Calculated properties

bare Cu2O (111) substrate, surface Cu atom (bonded to O, and to Br of the adsorbate; 0.6 Å below the adsorbate-free surface's top heavy atom) beside reacted HBr (split into Br (on Cu) and H (on O)), coverage 0.81 × 10¹⁴ cm⁻²
functional: r²SCAN+rVV10
remark: another termination may be more stable; the surface is metastable, as it has a lower form; includes a rearrangement of the slab; other products may be lower
bonded Cu–O distance: 1.86 Å
d(Cu–Br_ads): 2.23 Å